Formula  Space group  Theory  Remark  Result  observed
trirutile Bi2MgO6  -  DFT (r2SCAN)  -  κL along a at room temperature (BTE, r2SCAN) 13.26 W/m·K; lattice thermal conductivity along the b axis at room temperature (BTE, r2SCAN) 13.26 W/m·K; c-axis lattice thermal conductivity at room temperature from the Boltzmann transport equation with r2SCAN 13.79 W/m·K; phonon MFP at 50% of cumulative κL at room temperature from the Boltzmann transport equation with r2SCAN 73.9 nm; direction-averaged phonon thermal conductivity of the isotopically pure crystal at room temperature from the Boltzmann transport equation with r2SCAN 13.48 W/m·K; four-phonon (4ph) share of scattering among the phonons responsible for heat transport at room temperature from the Peierls–Boltzmann equation in r2SCAN 4.9 %  -
tetragonal LiZr2RhIrCuSn2  P-4m2, tetragonal  r2SCAN+rVV10  without scattering by electrons  κL along a at room temperature (BTE, r2SCAN) 1.68 W/m·K; lattice thermal conductivity along the b axis at room temperature (BTE, r2SCAN) 1.68 W/m·K; c-axis lattice thermal conductivity at room temperature from the Boltzmann transport equation with r2SCAN 1.47 W/m·K; direction-averaged phonon thermal conductivity of the isotopically pure crystal at room temperature from the Boltzmann transport equation with r2SCAN 1.61 W/m·K; r2SCAN Boltzmann-transport lattice thermal conductivity κl along the best-conducting direction at room temperature 1.68 W/m·K  -
monoclinic Cd2Ge2As3P  C2, monoclinic  r2SCAN+rVV10  -  κL along a at room temperature (BTE, r2SCAN) 6.86 W/m·K; lattice thermal conductivity along the b axis at room temperature (BTE, r2SCAN) 7.31 W/m·K; c-axis lattice thermal conductivity at room temperature from the Boltzmann transport equation with r2SCAN 7.29 W/m·K; phonon MFP at 50% of cumulative κL at room temperature from the Boltzmann transport equation with r2SCAN 219.8 nm; direction-averaged phonon thermal conductivity of the isotopically pure crystal at room temperature from the Boltzmann transport equation with r2SCAN 7.26 W/m·K; four-phonon (4ph) share of scattering among the phonons responsible for heat transport at room temperature from the Peierls–Boltzmann equation in r2SCAN 12.8 %  -
AlAsO4  I41md  DFT (r2SCAN)  -  κL along a at room temperature (BTE, r2SCAN) 26.29 W/m·K; lattice thermal conductivity along the b axis at room temperature (BTE, r2SCAN) 26.29 W/m·K; c-axis lattice thermal conductivity at room temperature from the Boltzmann transport equation with r2SCAN 31.06 W/m·K; phonon MFP at 50% of cumulative κL at room temperature from the Boltzmann transport equation with r2SCAN 77.5 nm; direction-averaged phonon thermal conductivity of the isotopically pure crystal at room temperature from the Boltzmann transport equation with r2SCAN 27.91 W/m·K; four-phonon (4ph) share of scattering among the phonons responsible for heat transport at room temperature from the Peierls–Boltzmann equation in r2SCAN 2.4 %  -
2H-SiC  P6_3mc, hexagonal  DFT (r2SCAN)  -  κL along a at room temperature (BTE, r2SCAN) 501.60 W/m·K; lattice thermal conductivity along the b axis at room temperature (BTE, r2SCAN) 501.60 W/m·K; c-axis lattice thermal conductivity at room temperature from the Boltzmann transport equation with r2SCAN 428.99 W/m·K; phonon MFP at 50% of cumulative κL at room temperature from the Boltzmann transport equation with r2SCAN 950.9 nm; direction-averaged phonon thermal conductivity of the isotopically pure crystal at room temperature from the Boltzmann transport equation with r2SCAN 537.84 W/m·K; four-phonon (4ph) share of scattering among the phonons responsible for heat transport at room temperature from the Peierls–Boltzmann equation in r2SCAN 1.2 %  SiC (4H, P63mc): thermal conductivity 345 W/(m K) (single crystal, along c, 300 K, semi-insulating); SiC (6H, P63mc): thermal conductivity 490 W/(m K) (single crystal, in the basal plane, 300 K, high purity)
monoclinic La2SiO5  P2_1/c, monoclinic  DFT (r2SCAN)  -  κL along a at room temperature (BTE, r2SCAN) 3.03 W/m·K; lattice thermal conductivity along the b axis at room temperature (BTE, r2SCAN) 2.65 W/m·K; c-axis lattice thermal conductivity at room temperature from the Boltzmann transport equation with r2SCAN 3.45 W/m·K; phonon MFP at 50% of cumulative κL at room temperature from the Boltzmann transport equation with r2SCAN 33.2 nm; direction-averaged phonon thermal conductivity of the isotopically pure crystal at room temperature from the Boltzmann transport equation with r2SCAN 3.10 W/m·K; four-phonon (4ph) share of scattering among the phonons responsible for heat transport at room temperature from the Peierls–Boltzmann equation in r2SCAN 4.9 %  -
monoclinic Y3AgCuAuTe6  Cm, monoclinic  DFT (r2SCAN)  -  κL along a at room temperature (BTE, r2SCAN) 0.69 W/m·K; lattice thermal conductivity along the b axis at room temperature (BTE, r2SCAN) 1.02 W/m·K; c-axis lattice thermal conductivity at room temperature from the Boltzmann transport equation with r2SCAN 0.68 W/m·K; phonon MFP at 50% of cumulative κL at room temperature from the Boltzmann transport equation with r2SCAN 59.3 nm; direction-averaged phonon thermal conductivity of the isotopically pure crystal at room temperature from the Boltzmann transport equation with r2SCAN 0.84 W/m·K; four-phonon (4ph) share of scattering among the phonons responsible for heat transport at room temperature from the Peierls–Boltzmann equation in r2SCAN 9.8 %  -
monoclinic Cs4Si4Te3Se7  Cc, monoclinic  r2SCAN+rVV10  -  κL along a at room temperature (BTE, r2SCAN) 0.26 W/m·K; lattice thermal conductivity along the b axis at room temperature (BTE, r2SCAN) 0.21 W/m·K; c-axis lattice thermal conductivity at room temperature from the Boltzmann transport equation with r2SCAN 0.25 W/m·K; phonon MFP at 50% of cumulative κL at room temperature from the Boltzmann transport equation with r2SCAN 12.8 nm; direction-averaged phonon thermal conductivity of the isotopically pure crystal at room temperature from the Boltzmann transport equation with r2SCAN 0.23 W/m·K; four-phonon (4ph) share of scattering among the phonons responsible for heat transport at room temperature from the Peierls–Boltzmann equation in r2SCAN 16.9 %  -
orthorhombic Ba2MgAsP  Cmc2_1, orthorhombic  r2SCAN+rVV10  -  κL along a at room temperature (BTE, r2SCAN) 3.16 W/m·K; lattice thermal conductivity along the b axis at room temperature (BTE, r2SCAN) 1.54 W/m·K; c-axis lattice thermal conductivity at room temperature from the Boltzmann transport equation with r2SCAN 2.24 W/m·K; phonon MFP at 50% of cumulative κL at room temperature from the Boltzmann transport equation with r2SCAN 35.1 nm; direction-averaged phonon thermal conductivity of the isotopically pure crystal at room temperature from the Boltzmann transport equation with r2SCAN 2.33 W/m·K; four-phonon (4ph) share of scattering among the phonons responsible for heat transport at room temperature from the Peierls–Boltzmann equation in r2SCAN 5.7 %  -
BeSe  P63mc  r2SCAN+rVV10  -  κL along a at room temperature (BTE, r2SCAN) 84.12 W/m·K; lattice thermal conductivity along the b axis at room temperature (BTE, r2SCAN) 84.12 W/m·K; c-axis lattice thermal conductivity at room temperature from the Boltzmann transport equation with r2SCAN 66.05 W/m·K; phonon MFP at 50% of cumulative κL at room temperature from the Boltzmann transport equation with r2SCAN 120.1 nm; direction-averaged phonon thermal conductivity of the isotopically pure crystal at room temperature from the Boltzmann transport equation with r2SCAN 178.02 W/m·K; four-phonon (4ph) share of scattering among the phonons responsible for heat transport at room temperature from the Peierls–Boltzmann equation in r2SCAN 7.4 %  -
ScIn(PO4)2  I-4m2  DFT (r2SCAN)  -  κL along a at room temperature (BTE, r2SCAN) 8.78 W/m·K; lattice thermal conductivity along the b axis at room temperature (BTE, r2SCAN) 8.78 W/m·K; c-axis lattice thermal conductivity at room temperature from the Boltzmann transport equation with r2SCAN 11.16 W/m·K; phonon MFP at 50% of cumulative κL at room temperature from the Boltzmann transport equation with r2SCAN 29.9 nm; direction-averaged phonon thermal conductivity of the isotopically pure crystal at room temperature from the Boltzmann transport equation with r2SCAN 9.59 W/m·K; four-phonon (4ph) share of scattering among the phonons responsible for heat transport at room temperature from the Peierls–Boltzmann equation in r2SCAN 5.3 %  -
monoclinic Y2Sc2Te3Se2S2  P2/m, monoclinic  DFT (r2SCAN)  -  κL along a at room temperature (BTE, r2SCAN) 3.21 W/m·K; lattice thermal conductivity along the b axis at room temperature (BTE, r2SCAN) 3.68 W/m·K; c-axis lattice thermal conductivity at room temperature from the Boltzmann transport equation with r2SCAN 1.10 W/m·K; phonon MFP at 50% of cumulative κL at room temperature from the Boltzmann transport equation with r2SCAN 14.4 nm; direction-averaged phonon thermal conductivity of the isotopically pure crystal at room temperature from the Boltzmann transport equation with r2SCAN 2.67 W/m·K; four-phonon (4ph) share of scattering among the phonons responsible for heat transport at room temperature from the Peierls–Boltzmann equation in r2SCAN 15.1 %  -
tetragonal ZnBeSi2N4  I-4, tetragonal  DFT (r2SCAN)  -  κL along a at room temperature (BTE, r2SCAN) 48.90 W/m·K; lattice thermal conductivity along the b axis at room temperature (BTE, r2SCAN) 48.90 W/m·K; c-axis lattice thermal conductivity at room temperature from the Boltzmann transport equation with r2SCAN 61.21 W/m·K; phonon MFP at 50% of cumulative κL at room temperature from the Boltzmann transport equation with r2SCAN 235.6 nm; direction-averaged phonon thermal conductivity of the isotopically pure crystal at room temperature from the Boltzmann transport equation with r2SCAN 58.30 W/m·K; four-phonon (4ph) share of scattering among the phonons responsible for heat transport at room temperature from the Peierls–Boltzmann equation in r2SCAN 2.3 %  -
tetragonal LiZnGaGeP2S2  P-42_1m, tetragonal  DFT (r2SCAN)  -  κL along a at room temperature (BTE, r2SCAN) 18.23 W/m·K; lattice thermal conductivity along the b axis at room temperature (BTE, r2SCAN) 18.23 W/m·K; c-axis lattice thermal conductivity at room temperature from the Boltzmann transport equation with r2SCAN 16.59 W/m·K; phonon MFP at 50% of cumulative κL at room temperature from the Boltzmann transport equation with r2SCAN 307.9 nm; direction-averaged phonon thermal conductivity of the isotopically pure crystal at room temperature from the Boltzmann transport equation with r2SCAN 18.41 W/m·K; four-phonon (4ph) share of scattering among the phonons responsible for heat transport at room temperature from the Peierls–Boltzmann equation in r2SCAN 7.7 %  -
monoclinic La2Ti2O7  P2_1, monoclinic  DFT (r2SCAN)  -  κL along a at room temperature (BTE, r2SCAN) 2.36 W/m·K; lattice thermal conductivity along the b axis at room temperature (BTE, r2SCAN) 2.11 W/m·K; c-axis lattice thermal conductivity at room temperature from the Boltzmann transport equation with r2SCAN 1.14 W/m·K; phonon MFP at 50% of cumulative κL at room temperature from the Boltzmann transport equation with r2SCAN 8.6 nm; direction-averaged phonon thermal conductivity of the isotopically pure crystal at room temperature from the Boltzmann transport equation with r2SCAN 1.86 W/m·K; four-phonon (4ph) share of scattering among the phonons responsible for heat transport at room temperature from the Peierls–Boltzmann equation in r2SCAN 9.7 %  -
orthorhombic Cs2Se2S  Pmc2_1, orthorhombic  DFT (r2SCAN)  -  κL along a at room temperature (BTE, r2SCAN) 0.41 W/m·K; lattice thermal conductivity along the b axis at room temperature (BTE, r2SCAN) 0.40 W/m·K; c-axis lattice thermal conductivity at room temperature from the Boltzmann transport equation with r2SCAN 0.34 W/m·K; phonon MFP at 50% of cumulative κL at room temperature from the Boltzmann transport equation with r2SCAN 13.1 nm; direction-averaged phonon thermal conductivity of the isotopically pure crystal at room temperature from the Boltzmann transport equation with r2SCAN 0.39 W/m·K; four-phonon (4ph) share of scattering among the phonons responsible for heat transport at room temperature from the Peierls–Boltzmann equation in r2SCAN 13.0 %  -